Computed values

MgRh6Bi4 in P-6m2
functional: r²SCAN
mass per unit volume: 11.6 g/cm3

Ag3CuPd3O8 in No. 12
functional: r²SCAN
mass per unit volume: 6.74 g/cm3

Sr2Pd3GaGe4 in P-4m2
functional: r²SCAN
mass per unit volume: 7.11 g/cm3

In2Ga4Sn3 in No. 12
functional: r²SCAN
mass per unit volume: 6.73 g/cm3

Sr2FeTaO6 in No. 14
functional: r²SCAN+U
mass per unit volume: 6.73 g/cm3

AgAlO2 in R3m
functional: r²SCAN
mass per unit volume: 6.46 g/cm3

SrTa2N4 in No. 63
functional: r²SCAN
mass per unit volume: 9.57 g/cm3

Gd2Al in No. 62
functional: r²SCAN
mass per unit volume: 6.99 g/cm3
observed: density 7.116 g/cm³ (X-ray density)

Tb5Ge3B in No. 193
functional: r²SCAN
mass per unit volume: 8.20 g/cm3

Ca(SCN)2·2H2O in No. 62
functional: r²SCAN+rVV10
mass per unit volume: 1.81 g/cm3

K2ZrF6 in No. 63
functional: r²SCAN
mass per unit volume: 3.64 g/cm3
observed: density 3.58 g/cm³ (orthorhombic)

C24H10N2Na2O18Zn4 in No. 12
functional: r²SCAN+rVV10
mass per unit volume: 2.37 g/cm3

BiNF3 in No. 15
functional: r²SCAN
mass per unit volume: 5.45 g/cm3

Co2Ni3Pt3 in No. 47
functional: r²SCAN
mass per unit volume: 14.4 g/cm3

PrRhGe in Pnma
functional: r²SCAN
mass per unit volume: 8.62 g/cm3

Pb4ScTa3O13 in R3m
functional: r²SCAN
mass per unit volume: 8.98 g/cm3

PtCu6 in No. 166
functional: r²SCAN
mass per unit volume: 11.3 g/cm3

Ba6Sr2Ni in No. 225
functional: r²SCAN
mass per unit volume: 3.40 g/cm3

YAs3S6 in No. 11
functional: r²SCAN+rVV10
mass per unit volume: 3.76 g/cm3

RbMnP3O9 in No. 62
functional: r²SCAN+U
mass per unit volume: 2.94 g/cm3

Ca5Cu6O12 in No. 13
functional: r²SCAN
mass per unit volume: 4.58 g/cm3

BaCu2SnSe4 in I222
functional: r²SCAN+rVV10
mass per unit volume: 5.44 g/cm3
observed: BaCu2SnSe4 (orthorhombic, Ama2): density 5.501 g/cm³ (calculated from X-ray cell)

Remeika phase Y3Co4Ge13
functional: r²SCAN
mass per unit volume: 7.23 g/cm3

LiSbO2 in No. 14
functional: r²SCAN+rVV10
mass per unit volume: 4.51 g/cm3